Calculated properties

With r2SCAN+rVV10, we obtain for Ge-doped polar orthorhombic ZrO₂ (Pca2₁) with Ge on 9.38% of cation sites (zero stress, single Zr₂₉Ge₃O₆₄ SQS, single domain, axis 1 ∥ long axis, axis 3 ∥ P (fluorite reference)) (remark: not checked against measurements; the polar phase is strongly distorted) an e33 of -2.27 C m⁻², an e31 of -1.95 C m⁻², an e32 of -2.46 C m⁻², an e15 of -0.43 C m⁻² and an e24 of 1.49 C m⁻².
Calculations on wurtzite AlN containing 83.3 at.% gallium relative to total cations (fully relaxed, single Ga₄₀Al₈N₄₈ SQS, single domain) with DFT (LDA) (remark: not checked against measurements) yield an e33 of 0.91 C m⁻², an e31 of -0.50 C m⁻², an e15 of -0.34 C m⁻² and an e31,f of -0.72 C m⁻².
With DFT-HSE06, we obtain for wurtzite Al₀.₆₇Sc₀.₃₃N containing 2.08 at.% indium relative to total cations (fully relaxed, single Al₃₁Sc₁₆InN₄₈ SQS, single domain) (remark: not checked against measurements) an e33 of 2.49 C m⁻², an e31 of -0.72 C m⁻², an e15 of -0.24 C m⁻² and an e31,f of -2.32 C m⁻².
With DFT-PBEsol, we obtain for Hf₀.₅Zr₀.₅O₂:Ca (Pca2₁, 3.12% cation-site substitution, 1.56% of O sites vacant for charge balance) ((001) film, -1% biaxial strain, Zr₁₆Hf₁₅CaO₆₃ SQS cell, single domain, axis 1 = long axis, axis 3 ∥ P (fluorite reference)) (remark: not checked against measurements) an e33 of -1.00 C m⁻², an e31 of -0.81 C m⁻², an e32 of -1.54 C m⁻², an e15 of -0.08 C m⁻² and an e24 of 0.75 C m⁻².
With DFT-r2SCAN, we obtain for polar orthorhombic (Pca21) Hf₀.₅Zr₀.₅O₂ with Sc on 3.12% of the cation sites and P on 3.12% of the cation sites (zero stress, single Hf₁₅Zr₁₅ScPO₆₄ SQS, single domain, axis 1 ∥ long axis, axis 3 ∥ P (fluorite reference)) (remark: not checked against measurements) an e33 of -1.27 C m⁻², an e31 of -2.03 C m⁻², an e32 of -1.67 C m⁻², an e15 of -0.27 C m⁻² and an e24 of 0.63 C m⁻².
Calculations on polar orthorhombic (Pca21) ZrO₂ with Sr on 3.12% of the cation sites and Ta on 6.25% of the cation sites (zero stress, single Zr₂₉Ta₂SrO₆₄ SQS, single domain, axis 1 ∥ long axis, axis 3 ∥ P (fluorite reference)) with DFT-r2SCAN (remark: not checked against measurements) yield an e33 of -1.51 C m⁻², an e31 of -2.17 C m⁻², an e32 of -1.89 C m⁻², an e15 of -0.30 C m⁻² and an e24 of 0.79 C m⁻².
Calculations on wurtzite AlN with Zn on 8.33% of the cation sites and Si on 8.33% of the cation sites ((0001) film at +1% biaxial strain, one quasi-random Al40Zn4Si4N48 cell, single domain) with DFT (LDA) (remark: not checked against measurements) yield an e33 of 1.75 C m⁻², an e31 of -0.58 C m⁻², an e15 of -0.29 C m⁻² and an e31,f of -1.15 C m⁻².
Calculations on HfO₂:Ca (Pca2₁, 3.12% cation-site substitution, 1.56% of O sites vacant for charge balance) ((111) film, -2% biaxial strain, Hf₃₁CaO₆₃ SQS cell, single domain, axis 1 = long axis, axis 3 ∥ P (fluorite reference)) with DFT-PBEsol (remark: not checked against measurements) yield an e33 of -1.59 C m⁻², an e31 of -1.01 C m⁻², an e32 of -1.49 C m⁻², an e15 of -0.11 C m⁻² and an e24 of 0.67 C m⁻².
Calculations on wurtzite Al₀.₈₃Sc₀.₁₇N containing 8.33 at.% indium relative to total cations (fully relaxed, single Al₃₆Sc₈In₄N₄₈ SQS, single domain) with r2SCAN+rVV10 (remark: not checked against measurements) yield an e33 of 1.84 C m⁻², an e31 of -0.67 C m⁻², an e15 of -0.32 C m⁻² and an e31,f of -1.46 C m⁻².
With DFT-HSE06, we obtain for wurtzite Al0.67Sc0.33N with Zn on 8.33% of the cation sites and Hf on 8.33% of the cation sites (stress-free, one quasi-random Al24Sc16Hf4Zn4N48 cell, single domain) (remark: not checked against measurements; functionals disagree widely) an e33 of 3.17 C m⁻².
With DFT-r2SCAN, we obtain for wurtzite GaN containing 8.33 at.% boron relative to total cations (fully relaxed, single Ga₄₄B₄N₄₈ SQS, single domain) (remark: not checked against measurements) an e33 of 0.51 C m⁻², an e31 of -0.35 C m⁻², an e15 of -0.23 C m⁻² and an e31,f of -0.47 C m⁻².
Calculations on polar orthorhombic (Pca21) HfO₂ with Y on 6.25% of the cation sites and Nb on 6.25% of the cation sites ((001) film, -2% biaxial strain, Hf₂₈Y₂Nb₂O₆₄ SQS cell, single domain, axis 1 = long axis, axis 3 ∥ P (fluorite reference)) with DFT (LDA) (remark: not checked against measurements) yield an e33 of -0.95 C m⁻², an e31 of -0.77 C m⁻², an e32 of -1.44 C m⁻², an e15 of 0.02 C m⁻² and an e24 of 0.91 C m⁻².
Calculations on Hf₀.₅Zr₀.₅O₂:Be (Pca2₁, 6.25% cation-site substitution, 3.12% of O sites vacant for charge balance) (zero stress, single Hf₁₅Zr₁₅Be₂O₆₂ SQS, single domain, axis 1 ∥ long axis, axis 3 ∥ P (fluorite reference)) with DFT-PBEsol (remark: not checked against measurements) yield an e33 of -0.58 C m⁻², an e31 of -0.81 C m⁻², an e32 of -0.93 C m⁻², an e15 of 0.02 C m⁻² and an e24 of 0.79 C m⁻².
With DFT (LDA), we obtain for wurtzite GaN containing 50 at.% scandium relative to total cations ((0001) thin film under +3% biaxial strain, one quasirandom Ga₂₄Sc₂₄N₄₈ supercell, monodomain state) (remark: not checked against measurements) an e33 of 4.73 C m⁻², an e31 of -0.77 C m⁻², an e15 of -0.08 C m⁻² and an e31,f of -5.46 C m⁻².
With DFT-r2SCAN, we obtain for Te-doped polar orthorhombic HfO₂ (Pca2₁) with Te on 6.25% of cation sites (zero stress, single Hf₃₀Te₂O₆₄ SQS, single domain, axis 1 ∥ long axis, axis 3 ∥ P (fluorite reference)) (remark: not checked against measurements) an e33 of -0.94 C m⁻², an e31 of -1.84 C m⁻², an e32 of -1.23 C m⁻², an e15 of -0.31 C m⁻² and an e24 of 0.61 C m⁻².
With DFT-HSE06, we obtain for wurtzite Zn0.67Mg0.33O with Be on 16.7% of the cation sites (stress-free, one quasi-random Zn24Mg16Be8O48 cell, single domain) (remark: not checked against measurements) an e33 of 1.29 C m⁻², an e31 of -0.57 C m⁻², an e15 of -0.38 C m⁻² and an e31,f of -1.20 C m⁻².
With r2SCAN+rVV10, we obtain for polar orthorhombic (Pca21) Hf₀.₅Zr₀.₅O₂ with Y on 12.5% of the cation sites and Nb on 12.5% of the cation sites (zero stress, single Hf₁₂Zr₁₂Y₄Nb₄O₆₄ SQS, single domain, axis 1 ∥ long axis, axis 3 ∥ P (fluorite reference)) (remark: not checked against measurements) an e33 of -1.81 C m⁻², an e31 of -2.17 C m⁻², an e32 of -1.93 C m⁻², an e15 of -0.32 C m⁻² and an e24 of 0.78 C m⁻².
Calculations on wurtzite ZnO with Cd on 50% of the cation sites (stress-free, one quasi-random Zn24Cd24O48 cell, single domain) with DFT-HSE06 (remark: not checked against measurements) yield an e33 of 1.34 C m⁻², an e31 of -0.56 C m⁻², an e15 of -0.44 C m⁻² and an e31,f of -1.37 C m⁻².
Calculations on Hf₀.₅Zr₀.₅O₂:Be (Pca2₁, 3.12% cation-site substitution, 1.56% of O sites vacant for charge balance) ((111) film, +2% biaxial strain, Zr₁₆Hf₁₅BeO₆₃ SQS cell, single domain, axis 1 = long axis, axis 3 ∥ P (fluorite reference)) with DFT (LDA) (remark: not checked against measurements) yield an e33 of -1.07 C m⁻², an e31 of -1.26 C m⁻², an e32 of -1.29 C m⁻², an e15 of -0.07 C m⁻² and an e24 of 0.90 C m⁻².
With DFT-PBEsol, we obtain for orthorhombic (oIII, Pca2_1) Hf₀.₅Zr₀.₅O₂ with 1.56% of its oxygen sites left vacant without charge compensation ((111) film, 0% biaxial strain, Hf₁₆Zr₁₆O₆₃ SQS cell, single domain, axis 1 = long axis, axis 3 ∥ P (fluorite reference)) (remark: not checked against measurements) an e33 of -1.60 C m⁻², an e31 of -1.45 C m⁻², an e32 of -1.55 C m⁻², an e15 of -0.22 C m⁻² and an e24 of 0.73 C m⁻².
Calculations on polar orthorhombic (Pca21) HfO2 with Sn on 6.25% of the cation sites ((111) film at 0% biaxial strain, one quasi-random Hf30Sn2O64 cell, single domain, axis 1 the long one and 3 along the polarization as counted from fluorite) with DFT (LDA) (remark: not checked against measurements) yield an e33 of -1.62 C m⁻², an e31 of -1.54 C m⁻², an e32 of -1.43 C m⁻², an e15 of -0.21 C m⁻² and an e24 of 0.64 C m⁻².
Calculations on polar orthorhombic (Pca21) ZrO₂ with 12.5% Ge on the cation sites, the dopants clustered on neighbouring sites (stress-free Zr₂₈Ge₄O₆₄ cell, monodomain, 1 = long axis, 3 = polarization direction with fluorite as the nonpolar reference) with DFT-r2SCAN (remark: not checked against measurements) yield an e33 of -1.87 C m⁻², an e31 of -2.12 C m⁻², an e32 of -1.76 C m⁻², an e15 of -0.43 C m⁻² and an e24 of 0.65 C m⁻².
With DFT-PBEsol, we obtain for wurtzite AlN with 4.17% Ca and 4.17% Sn on the cation sublattice (fully relaxed, single Al₄₄Ca₂Sn₂N₄₈ SQS, single domain) (remark: not checked against measurements) an e33 of 1.61 C m⁻², an e31 of -0.64 C m⁻², an e15 of -0.37 C m⁻² and an e31,f of -1.18 C m⁻².
Calculations on wurtzite Al0.75Sc0.25N with Ga on 50% of the cation sites (stress-free, one quasi-random Ga24Sc12Al12N48 cell, single domain) with DFT (LDA) (remark: not checked against measurements) yield an e33 of 1.79 C m⁻², an e31 of -0.62 C m⁻², an e15 of -0.31 C m⁻² and an e31,f of -1.49 C m⁻².